- vacant O site near the interface of SiO2 on 4H-SiC (0001) and (000-1), 0.9 Å into the amorphous SiO2 from interface 1, the Si face, (0001), of 4H-SiC against SiO2, total charge 0, reaction: Si-Si + H2 → Si-H + H-Si: r2SCAN+rVV10 (remark: one path at one site in one model; may include a change elsewhere in the stack; not checked against measurements) forward barrier height 1.48 eV, reverse barrier 2.28 eV, reaction energy, ΔE -0.80 eV
- Ga dangling bond back-bonded to three As atoms near the HfO2/GaAs(110) interface, 1.0 Å into the GaAs from interface 1, the upper (110) face of GaAs against HfO2, total charge 0, reaction: Ga• + H2 → Ga-H + H: r2SCAN (remark: one path at one site in one model; the H2 is bound to the site; the released atom ends up bonded, not free; not checked against measurements) forward barrier height 0.72 eV
- Si DB with Si_2O backbonding near the HfO2/Si(001) interface, 0.4 Å into the Si from interface 1, the upper (001) face of Si against HfO2, total charge +1, reaction: Si-H + H on an anion → bare Si + H2: HSE06 (remark: one path at one site in one model; a doubtful saddle; no saddle lies above both ends; more than one step, with one saddle converged; this method missed its lab check) forward barrier height 2.34 eV
- a Si dangling bond (backed by three Si) near the interface of Al2O3 on Si(001), 0.9 Å into the Si from interface 1, the upper (001) face of Si against Al2O3, total charge +1, reaction: Si-H + H in a bond of the channel → bare Si + H2: HSE06 (remark: one path at one site in one model; an end point may not be fully relaxed; more than one step, with one saddle converged; the path dips below its start; this method missed its lab check) forward barrier height 0.40 eV
- O vacancy near the interface of SiO2 on Si-strained Si0.75Ge0.25(001), 5.7 Å into the amorphous SiO2 from interface 1, total charge 0, reaction: Si-Si + H2O → Si-OH + H-Si: r2SCAN (remark: one path at one site in one model; not checked against measurements) forward barrier height 1.41 eV, reverse barrier 3.16 eV, reaction energy, ΔE -1.75 eV
- an O vacancy near the interface of amorphous Al2O3 on bixbyite In2O3(001), 7.3 Å into the bixbyite In2O3 from interface 1, total charge +2, reaction: H in the O vacancy + H on a nearby anion → the vacancy + H2: HISS (remark: one path at one site in one model; may include a change elsewhere in the stack; not checked against measurements) forward barrier height 0.84 eV, reverse barrier 0.12 eV, reaction energy, ΔE 0.72 eV
- Si dangling bond bonded to two O atoms and one Si atom near the interface between SiO2 and Si(111), 1.4 Å into the amorphous SiO2 from interface 1, total charge 0, reaction: Si• + NH3 → Si-NH2 + H: r2SCAN+rVV10 (remark: one path at one site in one model; the released atom ends up bonded, not free; an end point may not be fully relaxed; more than one step, with one saddle converged; not checked against measurements) forward barrier height 0.14 eV
- N DB with three Ga back bonds near the Al2O3/(0001) GaN interface, 1.1 Å into the GaN from interface 2, the N face, (000-1), of GaN against Al2O3, total charge 0, reaction: among the atoms of N• + H2, a step that breaks N-H and forms N-H: RPBE (remark: one path at one site in one model; a more direct path may be much lower; not checked against measurements) forward barrier height 0.53 eV, reverse barrier 0.53 eV
- •N≡Ga3 center near the SiO2 interface with polar GaN surfaces, 0.8 Å into the GaN from interface 2, the N face, (000-1), of GaN against SiO2, total charge 0, reaction: N• + H2 → N-H + H: RPBE (remark: one path at one site in one model; the reactants have a lower arrangement; no saddle lies above both ends; not checked against measurements) forward barrier height 0.00 eV
- Ga dangling bond back-bonded to three N atoms near the interface of Si3N4 on the polar faces of GaN, 0.6 Å into the GaN from interface 1, the Ga face, (0001), of GaN against Si3N4, total charge +1, reaction: Ga-H + H on an anion → bare Ga + H2: r2SCAN (remark: one path at one site in one model; not checked against measurements) forward barrier height 1.32 eV, reverse barrier 0.35 eV, reaction energy, ΔE 0.98 eV
- oxygen vacancy (V_O) close to the interface between amorphous Al2O3 and amorphous InGaZnO4, 5.1 Å into the amorphous Al2O3 from interface 2, total charge +1, reaction: H in the O vacancy → the vacancy + H on a nearby anion: r2SCAN (remark: one path at one site in one model; not checked against measurements) forward barrier height 2.02 eV, reverse barrier 0.38 eV, reaction energy, ΔE 1.63 eV
- oxygen atom at a regular site near the amorphous HfO2/amorphous In2O3 interface, 1.7 Å into the amorphous HfO2 from interface 2, total charge +1, reaction: O-H → H on another O, sought towards the channel's middle: HSE06 (remark: one path at one site in one model; not checked against measurements) forward barrier height 0.12 eV
- N DB with two Si back bonds and one Ga back bond near the Si3N4/Al0.25Ga0.75N interfaces on the polar faces, 1.4 Å into the amorphous Si3N4 from interface 1, the metal face, (0001), of Al0.25Ga0.75N against Si3N4, total charge +1, reaction: N-H + H on an anion → bare N + H2: r2SCAN (remark: one path at one site in one model; a lower spin state wasn't relaxed; not checked against measurements) forward barrier height 4.49 eV
- oxygen vacancy (V_O) close to the interface between amorphous HfO2 and amorphous InGa3Zn2O8, 2.6 Å into the amorphous InGa3Zn2O8 from interface 2, total charge +1, reaction: H in the O vacancy → the vacancy + H on a nearby anion: HSE06 (remark: one path at one site in one model; not checked against measurements) forward barrier height 1.48 eV
- a Si dangling bond (backed by three Si) near the interface of HfO2/SiO2 on Si(001), 0.6 Å into the Si from interface 4, the lower (001) face of Si against SiO2, total charge 0, reaction: Si• + NH3 → Si-NH2 + H: RPBE (remark: one path at one site in one model; the released atom ends up bonded, not free; the bonds that change differ from those named; not checked against measurements) forward barrier height 1.37 eV
- oxygen vacancy (V_O) close to the interface between amorphous Al2O3 and amorphous InGaZn4O7, 2.1 Å into the amorphous Al2O3 from interface 2, total charge +1, reaction: H in the O vacancy → the vacancy + H on a nearby anion: HISS (remark: one path at one site in one model; the reactants have a lower arrangement; not checked against measurements) forward barrier height 1.44 eV, reaction energy, ΔE 0.14 eV